tetragonal AsMnPd₄Pt (P4/mmm) / DFT-r2SCAN / unscreened Drude plasma energy: 4.64 eV / minimum principal-axis bare plasma energy ħω_p,min: 4.41 eV / plasmonic quality factor −ε1/ε2 at 633 nm: 0.21 / total solar absorptance of an opaque surface: 39 % / visible light transmittance of a 10 nm film: 20 % / spectral width of the indefinite-permittivity range: 0.00 eV
rhombohedral Ba₂NiPt (R3m) / r2SCAN+rVV10 / ⟨q_Bader⟩(Ba): 0.87 e / ⟨q_Bader⟩(Ni): -0.33 e / ⟨q_Bader⟩(Pt): -1.33 e
monoclinic CaO₈P₂SnSr (P2₁/m) / DFT-r2SCAN / elastic modulus c11: 130 GPa / elastic modulus c12: 31.9 GPa / elastic modulus c13: 17.1 GPa / elastic modulus c22: 118 GPa / elastic modulus c23: 13.9 GPa / elastic modulus c33: 51.0 GPa
monoclinic Mn₂Pd₆Sb (C2/m) / DFT-r2SCAN / Fermi-level density of states g(EF) in the presence of SOC: 0.56 per eV per atom
ScZr2Te4 (C2/m) / r2SCAN+rVV10 / elastic modulus c11: 114 GPa / elastic modulus c12: 30.5 GPa / elastic modulus c13: 35.5 GPa / elastic modulus c22: 101 GPa / elastic modulus c23: 43.9 GPa / elastic modulus c33: 108 GPa
Tl3AlBr6 (Cmc21) / r2SCAN+rVV10 / calculated minimum vertical band gap in the presence of SOC: 3.24 eV
RbCuGaF6 (C2) / r2SCAN shifted to the HSE06 gap / refractive index (589 nm, 37° from c): 1.37 / index of refraction at 39° to the a-axis for a wavelength of 589 nm: 1.39 / refractive index for 589 nm light polarised parallel to the b-axis: 1.41
orthorhombic AuLa₂Ni (Pmc2₁) / DFT-r2SCAN / mean Bader atomic volume of lanthanum: 24.2 Å3 / mean Bader atomic volume of nickel: 23.3 Å3 / mean Bader atomic volume of gold: 29.6 Å3
orthorhombic BrO₄Yb₃ (Cmcm) / DFT-r2SCAN / net spin moment: 0.38 Bohr magnetons per atom
tetragonal Ga₃La₂SiZn₄ (P-4m2) / DFT-r2SCAN / cell volume per atom: 19.3 A^3/atom
monoclinic Cs₂Se₄Te (C2/m) / r2SCAN+rVV10 / electron effective mass at 18° from the normal to the bc plane: 0.30 m0 / conduction-band effective mass at 18° from the c axis: 0.65 m0 / electron effective mass along b: 1.7 m0
EuMn2Sb2 (P-3m1) / r2SCAN+rVV10 / R at λ = 450 nm: 40 % / R at λ = 550 nm: 37 % / R at λ = 633 nm: 37 % / R at λ = 650 nm: 37 %